Simulation summary

Sr2AlBiO6 (space group I4/m) by DFT-r2SCAN -> length of lattice vector a 5.570 Å, cell parameter along the c axis 8.068 Å
LiAuP2 (space group C2/m), Hg substituting for Au, 1 in 12 by DFT-r2SCAN -> length of lattice vector a 9.194 Å, b 3.256 Å, cell parameter along the c axis 5.671 Å, avg. dopant–NN distance (2 neighbors) 2.452 Å, ΔV$_{atom}$/V$_{atom}$ -0.269 %
Mg2HfZrRh4 (space group P4/mmm), Ta substituting for Hf, 1 in 4 by DFT-r2SCAN -> length of lattice vector a 4.478 Å, cell parameter along the c axis 6.343 Å, avg. dopant–NN distance (8 neighbors) 2.691 Å, ΔV$_{atom}$/V$_{atom}$ -0.495 %
AgAlO2 (space group P63/mmc), Cr substituting for Ag, 1 in 8 by DFT-r2SCAN -> length of lattice vector a 2.879 Å, cell parameter along the c axis 12.23 Å, avg. dopant–NN distance (2 neighbors) 2.033 Å, ΔV$_{atom}$/V$_{atom}$ -0.338 %
Cd$_{2}$SeTe (space group Pmn2$_{1}$, no. 31) by DFT-r2SCAN -> length of lattice vector a 4.497 Å, b 8.994 Å, cell parameter along the c axis 6.316 Å, calculated density 5.608 g/cc, avg. NN distance r$_{NN}$ 2.703 Å, smallest interatomic separation 2.660 Å
Rh$_{2}$Pd (space group I4/mmm, no. 139), Cu-for-Rh substitution, substituted fraction x = 1/18 by DFT-r2SCAN -> length of lattice vector a 2.709 Å, cell parameter along the c axis 11.51 Å, avg. dopant–NN distance (12 neighbors) 2.678 Å, ΔV$_{atom}$/V$_{atom}$ -0.424 %
K$_{5}$CuSb$_{2}$ (space group R$\bar{3}$m, no. 166), Ni-for-Cu substitution, substituted fraction x = 1/4 by DFT-r2SCAN -> length of lattice vector a 5.936 Å, cell parameter along the c axis 28.07 Å, avg. dopant–NN distance (2 neighbors) 2.455 Å, ΔV$_{atom}$/V$_{atom}$ -0.226 %
A15 trimolybdenum silicide (space group Pm$\bar{3}$n, no. 223), In-for-Si substitution, In doping level: 12.5% by DFT-r2SCAN -> length of lattice vector a 4.911 Å, avg. dopant–NN distance (12 neighbors) 2.813 Å, ΔV$_{atom}$/V$_{atom}$ 1.628 %
KLaTi$_{2}$O$_{6}$ (space group P4/mmm, no. 123), N-for-O substitution (site 3 of 3), N doping level: 8.33% by DFT-PBEsol -> length of lattice vector a 3.890 Å, cell parameter along the c axis 7.877 Å, avg. dopant–NN distance (2 neighbors) 1.940 Å, ΔV$_{atom}$/V$_{atom}$ 1.093 %
Ca4MgAg (space group P4/mmm), In substituting for Mg, 25% In by DFT-r2SCAN -> length of lattice vector a 3.795 Å, cell parameter along the c axis 13.59 Å, avg. dopant–NN distance (12 neighbors) 3.482 Å, ΔV$_{atom}$/V$_{atom}$ -0.995 %
Ti$_{2}$In (space group I4/mmm, no. 139), Mn-for-Ti substitution, substituted fraction x = 1/18 by DFT-PBEsol -> length of lattice vector a 3.298 Å, cell parameter along the c axis 9.753 Å, avg. dopant–NN distance (14 neighbors) 3.002 Å, ΔV$_{atom}$/V$_{atom}$ -1.309 %
scandium digermanide (space group Cmcm, no. 63), As-for-Ge substitution (next to 2 Ge and 6 Sc), substituted fraction x = 1/36 by DFT-r2SCAN -> length of lattice vector a 3.872 Å, b 15.06 Å, cell parameter along the c axis 3.782 Å, avg. dopant–NN distance (8 neighbors) 2.799 Å, ΔV$_{atom}$/V$_{atom}$ -0.047 %
YAgAl$_{2}$ (space group C2/m, no. 12) by DFT-r2SCAN -> length of lattice vector a 9.618 Å, b 5.553 Å, cell parameter along the c axis 9.327 Å
TiGeO$_{4}$ (space group I4$_{1}$md, no. 109), B-for-Ge substitution, substituted fraction x = 1/8 by DFT-r2SCAN -> length of lattice vector a 6.364 Å, cell parameter along the c axis 5.894 Å, ΔV$_{atom}$/V$_{atom}$ 0.702 %
ZrCuSi$_{2}$ (space group P4/nmm, no. 129) by DFT-PBEsol -> length of lattice vector a 3.675 Å, cell parameter along the c axis 8.977 Å
Cs$_{2}$TaBr$_{2}$I$_{4}$ (space group C2/m, no. 12), Ba-for-Cs substitution, substituted fraction x = 1/8 by DFT-r2SCAN -> length of lattice vector a 10.67 Å, b 11.82 Å, cell parameter along the c axis 7.926 Å, ΔV$_{atom}$/V$_{atom}$ -1.615 %
PbCd2Hg2Se5 (space group P1) by DFT-PBEsol -> length of lattice vector a 4.360 Å, b 6.172 Å, cell parameter along the c axis 11.82 Å
Ba$_{3}$MgAg$_{2}$ (space group P4/mmm, no. 123), Pt-for-Ag substitution, substituted fraction x = 1/8 by DFT-r2SCAN -> length of lattice vector a 4.086 Å, cell parameter along the c axis 12.84 Å, avg. dopant–NN distance (8 neighbors) 3.399 Å, ΔV$_{atom}$/V$_{atom}$ -2.029 %
TaNbW$_{4}$Mo$_{2}$ (space group P$\bar{4}$m2, no. 115) by DFT-r2SCAN -> length of lattice vector a 4.511 Å, cell parameter along the c axis 6.383 Å
Nb$_{2}$WAlC$_{2}$ (space group P3m1, no. 156), Cr-for-W substitution (3-fold site), substituted fraction x = 1/8 by DFT-r2SCAN -> length of lattice vector a 3.078 Å, cell parameter along the c axis 19.01 Å, avg. dopant–NN distance (3 neighbors) 2.006 Å, ΔV$_{atom}$/V$_{atom}$ -0.572 %
LaAg$_{2}$Al$_{3}$ (space group P6/mmm, no. 191), Hf-for-La substitution, substituted fraction x = 1/9 by DFT-r2SCAN -> length of lattice vector a 5.567 Å, cell parameter along the c axis 4.392 Å, avg. dopant–NN distance (18 neighbors) 3.417 Å, ΔV$_{atom}$/V$_{atom}$ -0.981 %
NiBi$_{2}$O$_{6}$ (space group Pnnm, no. 58) by DFT-r2SCAN -> length of lattice vector a 5.298 Å, b 5.572 Å, cell parameter along the c axis 8.451 Å
21R-silicon carbide, Mn-for-Si substitution (site 1 of 7), Mn doping level: 14.3% by DFT-r2SCAN -> length of lattice vector a 3.082 Å, cell parameter along the c axis 53.47 Å, avg. dopant–NN distance (4 neighbors) 1.951 Å, ΔV$_{atom}$/V$_{atom}$ 1.367 %
CaCu$_{2}$O$_{3}$ (space group Pmmn, no. 59), Ni-for-Ca substitution, substituted fraction x = 1/8 by DFT-r2SCAN -> length of lattice vector a 4.074 Å, b 9.907 Å, cell parameter along the c axis 3.514 Å, avg. dopant–NN distance (6 neighbors) 2.124 Å, ΔV$_{atom}$/V$_{atom}$ -2.798 %
PbS (space group P63/mmc) by DFT-r2SCAN -> length of lattice vector a 4.123 Å, cell parameter along the c axis 7.334 Å, calculated density 7.359 g/cc, avg. NN distance r$_{NN}$ 3.005 Å, smallest interatomic separation 3.005 Å; vs experiment: PbS (rock salt, Fm-3m): density 7.6 g/cm³ (300 K)
D022 vanadium trialuminide, As-for-vanadium substitution, substituted fraction x = 1/9 by DFT-r2SCAN -> length of lattice vector a 3.777 Å, cell parameter along the c axis 8.307 Å, avg. dopant–NN distance (12 neighbors) 2.861 Å, ΔV$_{atom}$/V$_{atom}$ 2.560 %
rhombohedral BaBiO3 (space group R-3), Cu substituting for Bi (site 2 of 2), 1 in 6 by DFT-r2SCAN -> length of lattice vector a 6.046 Å, cell parameter along the c axis 14.83 Å, avg. dopant–NN distance (6 neighbors) 2.083 Å, ΔV$_{atom}$/V$_{atom}$ -5.582 %
tantalum triselenide (space group P2$_{1}$/m, no. 11), Pd-for-Ta substitution (site 2 of 2), substituted fraction x = 1/8 by r2SCAN+rVV10 -> length of lattice vector a 9.914 Å, b 3.498 Å, cell parameter along the c axis 10.53 Å, avg. dopant–NN distance (8 neighbors) 2.781 Å, ΔV$_{atom}$/V$_{atom}$ 0.351 %
BaAgAsTe3 (space group P21/m) by DFT-r2SCAN -> length of lattice vector a 8.843 Å, b 4.442 Å, cell parameter along the c axis 10.05 Å
Ti$_{3}$Pd$_{5}$ (space group P4/mmm, no. 123), Nb-for-Pd substitution (next to 9 Pd and 5 Ti), substituted fraction x = 1/20 by DFT-r2SCAN -> length of lattice vector a 3.253 Å, cell parameter along the c axis 11.70 Å, avg. dopant–NN distance (14 neighbors) 2.912 Å, ΔV$_{atom}$/V$_{atom}$ 0.776 %
PdAl (space group P213), V substituting for Pd, 12.5% V by DFT-r2SCAN -> length of lattice vector a 4.890 Å, avg. dopant–NN distance (13 neighbors) 2.804 Å, ΔV$_{atom}$/V$_{atom}$ 1.611 %
ZrTiSe3Te (space group P3m1), Hf substituting for Ti, 1 in 4 by r2SCAN+D3(BJ) -> length of lattice vector a 3.747 Å, cell parameter along the c axis 12.59 Å, avg. dopant–NN distance (6 neighbors) 2.748 Å, ΔV$_{atom}$/V$_{atom}$ 1.666 %